Relaxed structures from a DFT study of an adlayer of Al(CH3) on Al/Cu-terminated η2-CuAl(001) (axes b < c < a)

They can include metastable forms and reference structures, such as a clean host or a free molecule. Learned potentials proposed many of the starting structures, and made any amorphous part.

A slab (Al71C11Cu55H33), relaxed in rev-vdW-DF2 with the first 80 atoms held:
170
Lattice="11.861 0 0 -5.7262 10.3872 0 0 0 30" pbc="T T F"
Al 3.222 1.439 6
Cu 5.719 1.651 6.026
Al -0.295 3.516 6
Cu 2.202 3.728 6.026
Al 8.048 5.594 6
Cu -1.315 5.806 6.026
Al 4.531 7.671 6
Cu 7.028 7.883 6.026
Al 1.013 9.749 6
Cu 3.511 9.961 6.026
Al 8.217 1.863 6.053
Al 4.699 3.94 6.053
Al 1.182 6.018 6.053
Al -2.335 8.095 6.053
Al 6.008 10.173 6.053
Cu 1.074 1.818 7.314
Cu 9.417 3.895 7.314
Cu 5.9 5.973 7.314
Cu 2.382 8.05 7.314
Cu -1.135 10.128 7.314
Cu 10.333 1.429 7.399
Cu 6.815 3.507 7.399
Cu 3.298 5.584 7.399
Cu -0.219 7.662 7.399
Cu -3.737 9.739 7.399
Al 5.745 1.694 8.638
Al 2.228 3.772 8.638
Al -1.29 5.849 8.638
Al 7.054 7.926 8.638
Al 3.536 10.004 8.638
Al 2.954 0.985 8.86
Al -0.563 3.063 8.86
Al 7.78 5.14 8.86
Al 4.263 7.217 8.86
Al 0.745 9.295 8.86
Al 0.163 0.276 9.083
Al 8.507 2.353 9.083
Al 4.989 4.431 9.083
Al 1.472 6.508 9.083
Al -2.046 8.586 9.083
Cu 7.436 0.541 10.321
Cu 3.919 2.618 10.321
Cu 0.401 4.696 10.321
Cu -3.116 6.773 10.321
Cu 5.227 8.851 10.321
Cu 4.834 0.152 10.406
Cu 1.317 2.229 10.406
Cu -2.201 4.307 10.406
Cu 6.143 6.384 10.406
Cu 2.625 8.462 10.406
Al 9.552 0.107 11.668
Cu 0.189 0.319 11.694
Al 2.686 0.531 11.72
Al 6.035 2.185 11.668
Cu 8.532 2.397 11.694
Al -0.832 2.608 11.72
Al 2.517 4.262 11.668
Cu 5.015 4.474 11.694
Al 7.512 4.686 11.72
Al -1 6.34 11.668
Cu 1.497 6.551 11.694
Al 3.995 6.763 11.72
Al -4.518 8.417 11.668
Cu -2.02 8.629 11.694
Al 0.477 8.841 11.72
Cu 7.404 0.486 12.982
Cu 3.886 2.564 12.982
Cu 0.369 4.641 12.982
Cu -3.148 6.718 12.982
Cu 5.195 8.796 12.982
Cu 4.802 0.097 13.067
Cu 1.284 2.175 13.067
Cu -2.233 4.252 13.067
Cu 6.111 6.33 13.067
Cu 2.593 8.407 13.067
Al 0.214 0.362 14.305
Al 8.557 2.44 14.305
Al 5.04 4.517 14.305
Al 1.523 6.595 14.305
Al -1.995 8.672 14.305
Al 5.769 1.738 14.522
Al 2.238 3.821 14.514
Al -1.256 5.895 14.499
Al 7.088 7.971 14.518
Al 3.558 10.04 14.523
Al 4.286 7.246 14.743
Al 2.967 1.014 14.751
Al -0.561 3.115 14.804
Al 7.831 5.168 14.8
Al 0.769 9.338 14.764
Cu 7.617 0.854 16.041
Cu 10.241 1.28 16.003
Cu 4.117 2.967 16.023
Cu 6.736 3.362 16.018
Cu 3.2 5.445 15.988
Cu -2.895 7.112 16.045
Cu -0.289 7.539 15.969
Cu 5.435 9.198 16.038
Cu -3.81 9.588 16.014
Cu 0.59 5.037 16.06
Al 5.336 5.006 17.327
Al 0.454 0.856 17.363
Cu 3.001 1.088 17.385
Al 5.506 1.334 17.445
Al 8.713 2.67 17.418
Al 1.943 3.356 17.358
Al -1.365 5.714 17.436
Al 1.778 7.071 17.368
Cu 4.33 7.316 17.358
Al 6.863 7.479 17.375
Al -1.694 9.101 17.435
Cu 0.808 9.398 17.47
Al 3.332 9.654 17.486
Cu -0.63 3.179 17.594
Cu 7.959 5.18 17.564
Al 3.343 5.608 19.022
Al -3.776 9.78 19.011
Al 3.927 2.842 19.09
Al 6.671 3.473 19.071
Al 0.624 4.922 19.106
Al 5.403 8.923 19.069
Al 7.483 0.701 19.168
Al 10.357 1.247 19.198
Al -2.955 7.12 19.15
Al -0.103 7.738 19.193
Al -2.285 4.164 19.407
C 6.448 4.367 20.841
H 5.437 4.782 20.85
H 3.145 7.391 20.779
H 7.138 5.214 20.883
C 3.184 6.3 20.887
C -3.483 10.343 20.889
H 1.757 0.931 21.016
H 0.262 3.217 20.992
C 0.75 4.198 20.962
H 5.661 7.252 20.973
C 5.51 8.34 20.967
H 3.321 0.079 21.068
C 7.202 0.58 21.132
C 3.882 2.691 21.084
C -2.965 7.135 21.149
C 10.679 1.064 21.165
H 1.805 4.047 21.206
C 0.12 7.944 21.154
H 6.139 0.388 21.334
H 11.585 0.469 21.318
H 4.686 2.029 21.438
H 2.929 2.288 21.432
C 9.38 3.935 21.374
H 2.26 5.982 21.373
H 1.167 8.18 21.38
H -2.641 8.128 21.474
H 4.606 8.575 21.543
H -0.512 8.755 21.542
H 6.359 8.805 21.473
H 9.844 0.523 21.632
H 7.482 1.515 21.637
H 8.917 2.96 21.563
H 4.023 3.669 21.558
H 4.023 6.053 21.551
H -2.257 6.416 21.571
H 7.899 6.946 21.569
H 2.058 10.149 21.579
H -1.054 2.004 21.705
H 6.58 3.74 21.733
H 0.313 4.845 21.735
H -0.144 7.022 21.69
H -3.882 9.665 21.65
H 8.74 4.698 21.812
H -1.515 3.963 21.884

A slab (Al71C11Cu55H33), relaxed in rev-vdW-DF2 with the first 80 atoms held:
170
Lattice="11.861 0 0 -5.7262 10.3872 0 0 0 30" pbc="T T F"
Al 3.222 1.439 6
Cu 5.719 1.651 6.026
Al -0.295 3.516 6
Cu 2.202 3.728 6.026
Al 8.048 5.594 6
Cu -1.315 5.806 6.026
Al 4.531 7.671 6
Cu 7.028 7.883 6.026
Al 1.013 9.749 6
Cu 3.511 9.961 6.026
Al 8.217 1.863 6.053
Al 4.699 3.94 6.053
Al 1.182 6.018 6.053
Al -2.335 8.095 6.053
Al 6.008 10.173 6.053
Cu 1.074 1.818 7.314
Cu 9.417 3.895 7.314
Cu 5.9 5.973 7.314
Cu 2.382 8.05 7.314
Cu -1.135 10.128 7.314
Cu 10.333 1.429 7.399
Cu 6.815 3.507 7.399
Cu 3.298 5.584 7.399
Cu -0.219 7.662 7.399
Cu -3.737 9.739 7.399
Al 5.745 1.694 8.638
Al 2.228 3.772 8.638
Al -1.29 5.849 8.638
Al 7.054 7.926 8.638
Al 3.536 10.004 8.638
Al 2.954 0.985 8.86
Al -0.563 3.063 8.86
Al 7.78 5.14 8.86
Al 4.263 7.217 8.86
Al 0.745 9.295 8.86
Al 0.163 0.276 9.083
Al 8.507 2.353 9.083
Al 4.989 4.431 9.083
Al 1.472 6.508 9.083
Al -2.046 8.586 9.083
Cu 7.436 0.541 10.321
Cu 3.919 2.618 10.321
Cu 0.401 4.696 10.321
Cu -3.116 6.773 10.321
Cu 5.227 8.851 10.321
Cu 4.834 0.152 10.406
Cu 1.317 2.229 10.406
Cu -2.201 4.307 10.406
Cu 6.143 6.384 10.406
Cu 2.625 8.462 10.406
Al 9.552 0.107 11.668
Cu 0.189 0.319 11.694
Al 2.686 0.531 11.72
Al 6.035 2.185 11.668
Cu 8.532 2.397 11.694
Al -0.832 2.608 11.72
Al 2.517 4.262 11.668
Cu 5.015 4.474 11.694
Al 7.512 4.686 11.72
Al -1 6.34 11.668
Cu 1.497 6.551 11.694
Al 3.995 6.763 11.72
Al -4.518 8.417 11.668
Cu -2.02 8.629 11.694
Al 0.477 8.841 11.72
Cu 7.404 0.486 12.982
Cu 3.886 2.564 12.982
Cu 0.369 4.641 12.982
Cu -3.148 6.718 12.982
Cu 5.195 8.796 12.982
Cu 4.802 0.097 13.067
Cu 1.284 2.175 13.067
Cu -2.233 4.252 13.067
Cu 6.111 6.33 13.067
Cu 2.593 8.407 13.067
Al 0.214 0.362 14.305
Al 8.557 2.44 14.305
Al 5.04 4.517 14.305
Al 1.523 6.595 14.305
Al -1.995 8.672 14.305
Al 5.78 1.744 14.505
Al 2.261 3.812 14.516
Al -1.271 5.898 14.516
Al 7.08 7.981 14.506
Al 3.567 10.057 14.503
Al 2.98 1.021 14.753
Al -0.548 3.088 14.753
Al 7.799 5.18 14.753
Al 4.274 7.274 14.804
Al 0.789 9.331 14.803
Cu 10.257 1.3 15.992
Cu 6.732 3.372 15.973
Cu 0.575 4.991 15.999
Cu 3.207 5.45 16
Cu -0.293 7.517 16
Cu -3.815 9.601 15.973
Cu 7.643 0.894 16.064
Cu 4.126 2.98 16.073
Cu -2.9 7.13 16.073
Cu 5.436 9.203 16.065
Al 5.498 1.208 17.297
Al 6.749 7.479 17.302
Al 0.486 0.803 17.437
Cu 3.008 1.063 17.387
Al 8.812 2.892 17.435
Al 1.985 3.393 17.42
Al 5.284 5 17.415
Cu 7.823 5.226 17.387
Al -1.503 5.455 17.422
Al 1.661 6.828 17.414
Al -1.691 9.117 17.417
Al 3.439 9.84 17.401
Cu -0.528 3.123 17.453
Cu 4.191 7.341 17.582
Cu 0.887 9.291 17.582
Al 7.509 0.911 19.049
Al 4.14 2.793 18.976
Al -3.071 7.048 18.981
Al 6.842 3.66 19.143
Al 0.442 4.762 19.143
Al 5.514 9.095 19.052
Al -3.618 9.834 19.145
Al 10.356 1.473 19.179
Al 3.245 5.453 19.165
Al -0.308 7.549 19.166
Al 2.575 8.379 19.408
C 6.799 0.748 20.899
C 3.829 2.448 20.905
C -3.221 6.616 20.911
C 5.71 8.403 20.906
H 6.003 1.483 21
H 5.06 7.535 21.041
H 6.736 8.053 21.008
H 0.618 10.149 21.026
H 4.095 1.418 21.148
H 2.763 2.585 21.135
C 6.965 3.946 21.108
C 0.258 4.44 21.09
H -2.592 5.745 21.142
C -3.424 10.079 21.11
C 10.45 1.647 21.155
C 3.323 5.525 21.159
H 7.608 6.359 21.158
C -0.276 7.642 21.161
C 2.803 8.772 21.346
H 1.89 0.664 21.415
H 0.718 3.478 21.353
H 8.015 4.052 21.413
H -0.805 4.395 21.362
H 6.433 4.87 21.375
H 3.363 9.707 21.422
H -2.358 10.057 21.377
H -0.364 1.657 21.492
H 9.972 2.583 21.479
H 4.414 3.12 21.541
H 4.351 5.702 21.512
H -2.908 7.453 21.544
H -0.617 8.624 21.522
H 2.982 4.575 21.575
H 2.674 6.302 21.569
H -0.941 6.88 21.574
H 0.72 7.447 21.566
H 9.945 0.824 21.675
H 7.537 0.921 21.692
H 6.529 3.132 21.691
H 0.733 5.223 21.688
H 5.511 9.14 21.695
H -3.929 9.305 21.693
H 3.373 8.005 21.869
H 1.855 8.913 21.863

A slab (Al71C11Cu55H33), relaxed in rev-vdW-DF2 with the first 80 atoms held:
170
Lattice="11.861 0 0 -5.7262 10.3872 0 0 0 30" pbc="T T F"
Al 3.222 1.439 6
Cu 5.719 1.651 6.026
Al -0.295 3.516 6
Cu 2.202 3.728 6.026
Al 8.048 5.594 6
Cu -1.315 5.806 6.026
Al 4.531 7.671 6
Cu 7.028 7.883 6.026
Al 1.013 9.749 6
Cu 3.511 9.961 6.026
Al 8.217 1.863 6.053
Al 4.699 3.94 6.053
Al 1.182 6.018 6.053
Al -2.335 8.095 6.053
Al 6.008 10.173 6.053
Cu 1.074 1.818 7.314
Cu 9.417 3.895 7.314
Cu 5.9 5.973 7.314
Cu 2.382 8.05 7.314
Cu -1.135 10.128 7.314
Cu 10.333 1.429 7.399
Cu 6.815 3.507 7.399
Cu 3.298 5.584 7.399
Cu -0.219 7.662 7.399
Cu -3.737 9.739 7.399
Al 5.745 1.694 8.638
Al 2.228 3.772 8.638
Al -1.29 5.849 8.638
Al 7.054 7.926 8.638
Al 3.536 10.004 8.638
Al 2.954 0.985 8.86
Al -0.563 3.063 8.86
Al 7.78 5.14 8.86
Al 4.263 7.217 8.86
Al 0.745 9.295 8.86
Al 0.163 0.276 9.083
Al 8.507 2.353 9.083
Al 4.989 4.431 9.083
Al 1.472 6.508 9.083
Al -2.046 8.586 9.083
Cu 7.436 0.541 10.321
Cu 3.919 2.618 10.321
Cu 0.401 4.696 10.321
Cu -3.116 6.773 10.321
Cu 5.227 8.851 10.321
Cu 4.834 0.152 10.406
Cu 1.317 2.229 10.406
Cu -2.201 4.307 10.406
Cu 6.143 6.384 10.406
Cu 2.625 8.462 10.406
Al 9.552 0.107 11.668
Cu 0.189 0.319 11.694
Al 2.686 0.531 11.72
Al 6.035 2.185 11.668
Cu 8.532 2.397 11.694
Al -0.832 2.608 11.72
Al 2.517 4.262 11.668
Cu 5.015 4.474 11.694
Al 7.512 4.686 11.72
Al -1 6.34 11.668
Cu 1.497 6.551 11.694
Al 3.995 6.763 11.72
Al -4.518 8.417 11.668
Cu -2.02 8.629 11.694
Al 0.477 8.841 11.72
Cu 7.404 0.486 12.982
Cu 3.886 2.564 12.982
Cu 0.369 4.641 12.982
Cu -3.148 6.718 12.982
Cu 5.195 8.796 12.982
Cu 4.802 0.097 13.067
Cu 1.284 2.175 13.067
Cu -2.233 4.252 13.067
Cu 6.111 6.33 13.067
Cu 2.593 8.407 13.067
Al 0.214 0.362 14.305
Al 8.557 2.44 14.305
Al 5.04 4.517 14.305
Al 1.523 6.595 14.305
Al -1.995 8.672 14.305
Al 5.773 1.747 14.507
Al 2.244 3.821 14.511
Al -1.253 5.9 14.506
Al 7.082 7.974 14.512
Al 3.565 10.041 14.521
Al 2.971 1.012 14.744
Al -0.556 3.121 14.803
Al 7.831 5.179 14.802
Al 4.284 7.25 14.754
Al 0.76 9.327 14.761
Cu 7.615 0.845 16.014
Cu 10.235 1.295 15.997
Cu 4.131 2.965 16.046
Cu 6.747 3.369 16.002
Cu 3.214 5.439 15.975
Cu -0.288 7.534 15.993
Cu -3.822 9.592 15.987
Cu 0.604 5.043 16.073
Cu -2.902 7.128 16.052
Cu 5.427 9.2 16.069
Al 1.953 3.339 17.335
Al 0.446 0.866 17.37
Cu 2.987 1.061 17.363
Al 5.511 1.27 17.355
Al 8.701 2.694 17.413
Al 5.351 4.992 17.353
Al -1.372 5.735 17.437
Al 1.801 7.024 17.444
Cu 4.32 7.286 17.391
Al 6.849 7.486 17.364
Al 3.283 9.629 17.438
Al -1.743 9.092 17.483
Cu 0.783 9.352 17.47
Cu -0.636 3.193 17.569
Cu 7.953 5.193 17.586
Al 4.004 2.812 18.989
Al 5.402 9.015 18.993
Al 7.438 0.672 19.137
Al 6.719 3.48 19.114
Al 0.67 4.918 19.07
Al 3.418 5.579 19.127
Al -3.779 9.883 19.105
Al 10.275 1.277 19.152
Al -3.032 7.15 19.179
Al -0.144 7.703 19.213
Al -2.242 4.216 19.401
H 4.166 0.989 20.716
C 4.158 2.08 20.84
H 1.909 3.588 20.838
C 0.898 4.002 20.828
H 0.207 3.156 20.865
C 5.078 8.437 20.86
C 1.834 0.039 21.015
H 1.663 1.124 21.039
C 6.588 4.173 20.981
H 7.065 5.159 21.019
H 5.554 7.458 20.989
H 3.997 8.32 21.023
C 7.196 0.428 21.092
C 3.455 5.698 21.122
C -3.371 7.314 21.144
C 10.272 1.25 21.152
H 5.532 4.312 21.228
C 0.114 7.796 21.181
H 6.149 0.179 21.303
H 5.093 2.364 21.328
H -4.297 7.875 21.299
C -2.033 4.458 21.364
H 1.175 7.987 21.396
H 9.944 0.259 21.477
H 3.33 2.341 21.511
H 4.41 6.09 21.48
H 2.654 6.36 21.482
H -4.735 9.937 21.512
H 2.105 9.999 21.463
H 7.452 1.338 21.649
H -0.59 1.433 21.573
H 9.569 1.974 21.573
H 3.307 4.714 21.583
H -1.572 5.434 21.557
H -2.554 7.885 21.607
H -0.472 8.606 21.639
H 5.47 9.11 21.629
H -2.986 10.198 21.59
H 7.033 3.525 21.75
H 0.765 4.626 21.722
H -3.461 6.37 21.683
H -0.166 6.854 21.673
H -1.39 3.694 21.797
H 8.863 4.423 21.878

A slab (Al71C11Cu55H33), relaxed in rev-vdW-DF2 with the first 80 atoms held:
170
Lattice="11.861 0 0 -5.7262 10.3872 0 0 0 30" pbc="T T F"
Al 3.222 1.439 6
Cu 5.719 1.651 6.026
Al -0.295 3.516 6
Cu 2.202 3.728 6.026
Al 8.048 5.594 6
Cu -1.315 5.806 6.026
Al 4.531 7.671 6
Cu 7.028 7.883 6.026
Al 1.013 9.749 6
Cu 3.511 9.961 6.026
Al 8.217 1.863 6.053
Al 4.699 3.94 6.053
Al 1.182 6.018 6.053
Al -2.335 8.095 6.053
Al 6.008 10.173 6.053
Cu 1.074 1.818 7.314
Cu 9.417 3.895 7.314
Cu 5.9 5.973 7.314
Cu 2.382 8.05 7.314
Cu -1.135 10.128 7.314
Cu 10.333 1.429 7.399
Cu 6.815 3.507 7.399
Cu 3.298 5.584 7.399
Cu -0.219 7.662 7.399
Cu -3.737 9.739 7.399
Al 5.745 1.694 8.638
Al 2.228 3.772 8.638
Al -1.29 5.849 8.638
Al 7.054 7.926 8.638
Al 3.536 10.004 8.638
Al 2.954 0.985 8.86
Al -0.563 3.063 8.86
Al 7.78 5.14 8.86
Al 4.263 7.217 8.86
Al 0.745 9.295 8.86
Al 0.163 0.276 9.083
Al 8.507 2.353 9.083
Al 4.989 4.431 9.083
Al 1.472 6.508 9.083
Al -2.046 8.586 9.083
Cu 7.436 0.541 10.321
Cu 3.919 2.618 10.321
Cu 0.401 4.696 10.321
Cu -3.116 6.773 10.321
Cu 5.227 8.851 10.321
Cu 4.834 0.152 10.406
Cu 1.317 2.229 10.406
Cu -2.201 4.307 10.406
Cu 6.143 6.384 10.406
Cu 2.625 8.462 10.406
Al 9.552 0.107 11.668
Cu 0.189 0.319 11.694
Al 2.686 0.531 11.72
Al 6.035 2.185 11.668
Cu 8.532 2.397 11.694
Al -0.832 2.608 11.72
Al 2.517 4.262 11.668
Cu 5.015 4.474 11.694
Al 7.512 4.686 11.72
Al -1 6.34 11.668
Cu 1.497 6.551 11.694
Al 3.995 6.763 11.72
Al -4.518 8.417 11.668
Cu -2.02 8.629 11.694
Al 0.477 8.841 11.72
Cu 7.404 0.486 12.982
Cu 3.886 2.564 12.982
Cu 0.369 4.641 12.982
Cu -3.148 6.718 12.982
Cu 5.195 8.796 12.982
Cu 4.802 0.097 13.067
Cu 1.284 2.175 13.067
Cu -2.233 4.252 13.067
Cu 6.111 6.33 13.067
Cu 2.593 8.407 13.067
Al 0.214 0.362 14.305
Al 8.557 2.44 14.305
Al 5.04 4.517 14.305
Al 1.523 6.595 14.305
Al -1.995 8.672 14.305
Al 5.777 1.747 14.503
Al 2.263 3.821 14.506
Al -1.257 5.889 14.516
Al 7.073 7.976 14.516
Al 3.563 10.059 14.505
Al 2.999 1.022 14.803
Al -0.537 3.099 14.753
Al 7.795 5.165 14.753
Al 4.281 7.257 14.753
Al 0.756 9.351 14.803
Cu 10.256 1.291 15.972
Cu 6.739 3.377 15.992
Cu 3.214 5.447 15.973
Cu -2.942 7.068 15.999
Cu -0.311 7.526 15.999
Cu -3.811 9.595 15.999
Cu 7.645 0.892 16.066
Cu 4.126 2.97 16.065
Cu 0.608 5.056 16.072
Cu 5.443 9.206 16.074
Al 1.986 3.293 17.307
Al 3.226 9.547 17.291
Al 0.519 0.812 17.413
Al 5.648 1.529 17.401
Al 8.833 2.88 17.435
Cu -0.508 3.142 17.387
Al 5.294 4.965 17.441
Al -1.533 5.472 17.422
Al 1.763 7.072 17.419
Cu 4.303 7.298 17.387
Al 6.838 7.528 17.416
Al -1.858 8.905 17.413
Cu 7.815 5.198 17.453
Cu 3.097 0.983 17.584
Cu 0.671 9.414 17.58
Al 7.729 0.78 19.044
Al 0.615 4.866 18.983
Al 5.273 9.131 18.97
Al 10.457 1.529 19.146
Al 3.995 2.983 19.058
Al 3.319 5.728 19.145
Al -3.082 6.842 19.142
Al 6.845 3.544 19.18
Al -0.279 7.527 19.168
Al -3.827 9.631 19.162
Al 4.788 0.065 19.408
C 7.931 0.058 20.886
C 3.308 2.82 20.917
C 0.306 4.521 20.913
C 5.122 8.673 20.894
H 2.493 3.536 21.019
H 1.569 9.563 20.999
H 3.236 10.11 20.984
H 2.881 1.825 21.063
C 10.642 1.763 21.114
H -0.762 4.641 21.14
C 3.428 6.017 21.111
C -3.285 6.526 21.088
H 5.761 7.808 21.116
H 4.092 8.4 21.131
H 0.588 3.495 21.158
C 6.966 3.698 21.157
C -0.227 7.595 21.163
C -3.808 9.741 21.156
C 5.03 0.445 21.348
H 7.509 6.444 21.341
H 5.562 1.397 21.426
H -0.154 1.747 21.385
H 10.221 2.729 21.425
H -2.796 5.582 21.366
H 4.475 6.121 21.426
H 2.894 6.941 21.374
H 1.581 0.342 21.503
H 8.018 3.766 21.469
H 6.44 4.596 21.511
H 0.88 5.203 21.549
H 0.795 7.765 21.534
H 5.42 9.506 21.54
H -0.581 6.645 21.57
H -0.879 8.374 21.566
H -4.479 8.988 21.573
H -2.816 9.544 21.569
H 7.719 0.773 21.691
H 10.141 0.981 21.689
H 6.529 2.834 21.673
H 4.051 3.021 21.699
H 2.985 5.202 21.69
H -2.849 7.329 21.688
H 4.086 0.554 21.881
H -0.097 10.075 21.852

A slab (Al72C12Cu55H36), relaxed in rev-vdW-DF2 with the first 80 atoms held:
175
Lattice="11.861 0 0 -5.7262 10.3872 0 0 0 30" pbc="T T F"
Al 3.222 1.439 6
Cu 5.719 1.651 6.026
Al -0.295 3.516 6
Cu 2.202 3.728 6.026
Al 8.048 5.594 6
Cu -1.315 5.806 6.026
Al 4.531 7.671 6
Cu 7.028 7.883 6.026
Al 1.013 9.749 6
Cu 3.511 9.961 6.026
Al 8.217 1.863 6.053
Al 4.699 3.94 6.053
Al 1.182 6.018 6.053
Al -2.335 8.095 6.053
Al 6.008 10.173 6.053
Cu 1.074 1.818 7.314
Cu 9.417 3.895 7.314
Cu 5.9 5.973 7.314
Cu 2.382 8.05 7.314
Cu -1.135 10.128 7.314
Cu 10.333 1.429 7.399
Cu 6.815 3.507 7.399
Cu 3.298 5.584 7.399
Cu -0.219 7.662 7.399
Cu -3.737 9.739 7.399
Al 5.745 1.694 8.638
Al 2.228 3.772 8.638
Al -1.29 5.849 8.638
Al 7.054 7.926 8.638
Al 3.536 10.004 8.638
Al 2.954 0.985 8.86
Al -0.563 3.063 8.86
Al 7.78 5.14 8.86
Al 4.263 7.217 8.86
Al 0.745 9.295 8.86
Al 0.163 0.276 9.083
Al 8.507 2.353 9.083
Al 4.989 4.431 9.083
Al 1.472 6.508 9.083
Al -2.046 8.586 9.083
Cu 7.436 0.541 10.321
Cu 3.919 2.618 10.321
Cu 0.401 4.696 10.321
Cu -3.116 6.773 10.321
Cu 5.227 8.851 10.321
Cu 4.834 0.152 10.406
Cu 1.317 2.229 10.406
Cu -2.201 4.307 10.406
Cu 6.143 6.384 10.406
Cu 2.625 8.462 10.406
Al 9.552 0.107 11.668
Cu 0.189 0.319 11.694
Al 2.686 0.531 11.72
Al 6.035 2.185 11.668
Cu 8.532 2.397 11.694
Al -0.832 2.608 11.72
Al 2.517 4.262 11.668
Cu 5.015 4.474 11.694
Al 7.512 4.686 11.72
Al -1 6.34 11.668
Cu 1.497 6.551 11.694
Al 3.995 6.763 11.72
Al -4.518 8.417 11.668
Cu -2.02 8.629 11.694
Al 0.477 8.841 11.72
Cu 7.404 0.486 12.982
Cu 3.886 2.564 12.982
Cu 0.369 4.641 12.982
Cu -3.148 6.718 12.982
Cu 5.195 8.796 12.982
Cu 4.802 0.097 13.067
Cu 1.284 2.175 13.067
Cu -2.233 4.252 13.067
Cu 6.111 6.33 13.067
Cu 2.593 8.407 13.067
Al 0.214 0.362 14.305
Al 8.557 2.44 14.305
Al 5.04 4.517 14.305
Al 1.523 6.595 14.305
Al -1.995 8.672 14.305
Al 5.776 1.746 14.505
Al 2.259 3.813 14.501
Al -1.272 5.902 14.51
Al 7.102 7.974 14.509
Al 3.555 10.046 14.504
Al 4.284 7.24 14.748
Al 2.986 1.014 14.786
Al -0.563 3.114 14.793
Al 7.828 5.191 14.82
Al 0.761 9.337 14.77
Cu 7.61 0.837 16.015
Cu 10.192 1.295 16.008
Cu 6.752 3.367 16.011
Cu 0.592 5.044 16.032
Cu 3.218 5.429 15.979
Cu -0.301 7.551 15.986
Cu 5.412 9.187 16.013
Cu -3.82 9.592 16.048
Cu 4.155 2.951 16.075
Cu -2.914 7.137 16.096
Al 0.459 0.984 17.19
Al 1.945 3.348 17.278
Al 5.577 1.305 17.419
Al 5.369 4.99 17.368
Al -1.355 5.764 17.444
Al 1.769 7.021 17.393
Cu 4.292 7.274 17.399
Al 6.787 7.464 17.363
Al 3.294 9.626 17.439
Cu 3.043 1.042 17.524
Al 8.659 2.661 17.47
Al -1.722 9.056 17.544
Cu 0.787 9.354 17.542
Cu -0.661 3.219 17.555
Cu 7.928 5.196 17.65
Al -4.128 9.681 18.788
Al 4.032 2.972 18.884
Al 0.674 4.892 19.043
Al 10.358 1.208 19.093
Al 3.378 5.672 19.116
Al 7.499 0.646 19.193
Al 6.727 3.472 19.205
Al -3.031 7.152 19.196
Al 5.17 8.773 19.164
Al -0.092 7.664 19.269
Al -2.238 4.242 19.392
Al 3.554 0.562 20.018
H 1.24 1.388 20.566
C 1.589 0.36 20.722
H 0.069 3.192 20.848
H 1.802 3.491 20.813
C 0.826 3.978 20.811
H -5.049 10.14 20.753
C 3.888 2.429 20.994
H 3.897 3.529 21.031
C 10.381 1.332 21.101
C 3.532 5.79 21.106
C -3.599 7.337 21.111
C 5.055 8.517 21.142
C 7.377 0.653 21.18
C 6.75 3.911 21.157
H 6.892 4.995 21.238
C 0.498 7.425 21.166
C -2.01 4.693 21.322
H 1.03 6.477 21.281
H 7.42 6.663 21.315
H -3.957 8.351 21.318
H 9.75 2.155 21.443
H -1.307 5.531 21.4
H 4.575 5.639 21.42
H 3.219 6.785 21.437
H 5.392 7.508 21.401
H 1.209 8.224 21.421
H 4.001 8.62 21.444
H -0.294 9.606 21.372
C -1.341 9.874 21.433
H 9.957 0.413 21.515
H 6.363 0.888 21.51
H -0.487 1.471 21.541
H 4.817 2.115 21.478
H 8.036 1.41 21.604
H 2.904 5.069 21.641
H -1.922 8.957 21.564
H 1.938 10.07 21.615
H 1.985 0.243 21.745
H 3.044 2.175 21.655
H 7.571 3.42 21.693
H 5.829 3.67 21.691
H 0.734 4.585 21.719
H 8.907 4.996 21.773
H -2.802 7.112 21.83
H 5.631 9.222 21.752
H -1.599 3.867 21.908
H -0.32 7.452 21.897
H 4.255 0.084 22.355
